Calculated properties

When HfMo2Si2C5 (space group P3m1) (on the lattice of TiMo2Si2C5) is calculated with vdW-DF3-opt2, the density of states within about 0.2 eV of the Fermi level is 0.353 states/eV per atom.

We ran PBEsol on MgScTiCSn (space group Pmmm) (uniaxial strain ε = +1.5% along [010]) and found that its density of states within about 0.2 eV of the Fermi level is 0.595 states/eV per atom, its energy relative to the unstrained cell is 2.107 meV/atom and its uniaxial stress, positive in tension is 2.611 GPa.

When Au3Cd2 (space group I4/mmm) (on the lattice of Au3Ag2) is calculated with PBEsol, the density of states within about 0.2 eV of the Fermi level is 0.287 states/eV per atom.

We ran HISS+SOC on TaTi2 (space group Cmmm) and found that its density of states within about 0.2 eV of the Fermi level is 1.335 states/eV per atom.

We ran r2SCAN+SOC on SnSc$_2$ (space group P6$_3$/mmc) and found that its density of states within about 0.2 eV of the Fermi level is 1.423 states/eV per atom.

We ran LDA on SnGeTe (space group P4/nmm) and found that its density of states within about 0.2 eV of the Fermi level is 0.416 states/eV per atom.

We ran WC on TaNiSi (space group F-43m) (+2% biaxial strain in the (001) plane) and found that its density of states within about 0.2 eV of the Fermi level is 0.756 states/eV per atom and its mean Fermi velocity is 3.718 10⁵ m/s.

We ran r²SCAN on Zr$_2$N (space group I4$_1$/amd) (biaxially strained by +3% in the (001) plane) and found that its density of states within about 0.2 eV of the Fermi level is 0.487 states/eV per atom, its energy relative to the unstrained cell is 30.29 meV/atom and its mean in-plane stress, positive in tension is 9.145 GPa.

When Ag$_3$Ti (space group P6$_3$/mmc) (biaxially strained by +2% in the (0001) plane) is calculated with r2SCAN-L, the density of states within about 0.2 eV of the Fermi level is 0.843 states/eV per atom, the spin polarisation near the Fermi level is 34.84 % and the largest spin moment on one atom is 1.074 μB.

When Ag2IrNiCu2Al2 (space group P-4m2) is calculated with HSE06, the density of states within about 0.2 eV of the Fermi level is 0.330 states/eV per atom.

We ran HSE06 on PtWZr$_6$ (space group I4/mmm) and found that its density of states within about 0.2 eV of the Fermi level is 0.791 states/eV per atom.

We ran MN15-L on MnP-type WP (space group Pnma) (uniaxial strain ε = +2% along [100]) and found that its density of states within about 0.2 eV of the Fermi level is 0.372 states/eV per atom.

When Mg3TiIr4 (space group P4/mmm) is calculated with LAK, the density of states within about 0.2 eV of the Fermi level is 0.366 states/eV per atom.

We ran MS-B86bl on BiPdCa (space group F$\bar{4}$3m) and found that its density of states within about 0.2 eV of the Fermi level is 0.691 states/eV per atom and its mean Fermi velocity is 4.903 10⁵ m/s.

When MoGe$_2$C$_3$ (space group P3m1) (fixed MoSi$_2$C$_3$ cell) is calculated with WC, the density of states within about 0.2 eV of the Fermi level is 0.189 states/eV per atom.

When Ga$_2$CuTa (space group P4/mmm) is calculated with HSE06, the density of states within about 0.2 eV of the Fermi level is 0.177 states/eV per atom, the mean Fermi velocity is 9.081 10⁵ m/s, the shear modulus (Hill average) is 86.40 GPa, the Young's modulus (Hill average) is 218.4 GPa, the elastic constant C11 is 254.5 GPa and the elastic constant C12 is 98.97 GPa.

We ran LDA on MgYInCu (space group F-43m) and found that its density of states within about 0.2 eV of the Fermi level is 0.344 states/eV per atom and its mean Fermi velocity is 7.463 10⁵ m/s.

We ran PBEsol on Zn$_2$NiSr (space group R3m) and found that its density of states within about 0.2 eV of the Fermi level is 0.547 states/eV per atom, its mean Fermi velocity is 5.554 10⁵ m/s, its shear modulus (Hill average) is 24.37 GPa, its Young's modulus (Hill average) is 64.11 GPa, its elastic constant C11 is 131.2 GPa and its elastic constant C12 is 59.54 GPa.

When ZnPd$_7$ (space group Fm$\bar{3}$m) (fixed Au$_7$Zn cell) is calculated with LDA, the density of states within about 0.2 eV of the Fermi level is 1.819 states/eV per atom.

When ZnHf$_2$N (space group R$\bar{3}$m) (biaxially strained by -2.4% in the (0001) plane) is calculated with optB86b-vdW, the density of states within about 0.2 eV of the Fermi level is 0.452 states/eV per atom, the mean Fermi velocity is 4.358 10⁵ m/s, the energy relative to the unstrained cell is 16.13 meV/atom and the mean in-plane stress, positive in tension is -7.067 GPa.

When MgPt4ZnSb (space group P4/mmm) is calculated with r²SCAN, the density of states within about 0.2 eV of the Fermi level is 0.271 states/eV per atom.

When W$_2$VHf (space group F$\bar{4}$3m) (fixed NbVW$_2$ cell) is calculated with r²SCAN, the density of states within about 0.2 eV of the Fermi level is 1.122 states/eV per atom, the mean Fermi velocity is 5.057 10⁵ m/s, the Drude plasma energy (mean over directions) is 7.595 eV and the resistivity times mean free path, ρλ (mean over directions) is 5.035 10⁻¹⁶ Ω m².

When ZrHfSe$_3$Te (space group P3m1) (biaxially strained by +2% in the (0001) plane) is calculated with LDA, the density of states within about 0.2 eV of the Fermi level is 0.178 states/eV per atom.

When RhNa$_2$ (space group Fm$\bar{3}$m) (under 3 GPa pressure) is calculated with PBEsol, the density of states within about 0.2 eV of the Fermi level is 1.622 states/eV per atom, the mean Fermi velocity is 1.502 10⁵ m/s, the largest spin moment on one atom is 0.000 μB and the spin polarisation near the Fermi level is -40.64 %.

We ran r²SCAN on Ga$_2$Cd$_3$ (space group P$\bar{3}$m1) and found that its density of states within about 0.2 eV of the Fermi level is 0.316 states/eV per atom, its elastic constant C11 is 61.98 GPa, its elastic constant C12 is 50.64 GPa, its elastic constant C13 is 36.74 GPa, its elastic constant C33 is 72.45 GPa and its elastic constant C44 is -1.29 GPa.

When PdPtAl$_2$ (space group P4/mmm) (fixed Mg$_2$PtPd cell) is calculated with LDA, the density of states within about 0.2 eV of the Fermi level is 0.415 states/eV per atom and the mean Fermi velocity is 6.630 10⁵ m/s.

When MnCr$_2$ (space group Cmcm) (biaxially strained by +1.6% in the (010) plane) is calculated with r²SCAN, the density of states within about 0.2 eV of the Fermi level is 1.092 states/eV per atom, the energy relative to the unstrained cell is 8.310 meV/atom and the mean in-plane stress, positive in tension is 7.308 GPa.

When SnIrCa (space group P4/nmm) (biaxially strained by +3% in the (001) plane) is calculated with TASK, the density of states within about 0.2 eV of the Fermi level is 0.526 states/eV per atom.

When AgPdLaCa (space group Amm2) is calculated with HSE06, the density of states within about 0.2 eV of the Fermi level is 0.565 states/eV per atom and the mean Fermi velocity is 4.559 10⁵ m/s.

When NiLa$_2$Sb (space group Amm2) is calculated with LDA, the density of states within about 0.2 eV of the Fermi level is 1.007 states/eV per atom and the mean Fermi velocity is 2.081 10⁵ m/s.

We ran PBEsol on Zn$_3$PdCu$_2$ (space group P4/mmm) and found that its density of states within about 0.2 eV of the Fermi level is 0.298 states/eV per atom, its Drude plasma energy (mean over directions) is 8.015 eV, its Drude plasma energy (in the basal plane) is 8.259 eV, its Drude plasma energy (along c) is 7.504 eV, its resistivity times mean free path, ρλ (mean over directions) is 8.135 10⁻¹⁶ Ω m² and its resistivity times mean free path, ρλ (in the basal plane) is 7.509 10⁻¹⁶ Ω m².

We ran r²SCAN on Cu3Au-type Ni$_3$Mn (uniaxial strain ε = +2% along [001]) and found that its density of states within about 0.2 eV of the Fermi level is 0.489 states/eV per atom, its mean Fermi velocity is 4.648 10⁵ m/s, its spin polarisation near the Fermi level is -26.53 %, its largest spin moment on one atom is 3.627 μB, its energy relative to the unstrained cell is 2.346 meV/atom and its uniaxial stress, positive in tension is 3.394 GPa. Experiment gives unstrained Ni3Mn (Cu3Au type, ordered, Pm-3m) an ordered moment of 3.18 μB (for Mn, 298 K, neutron diffraction).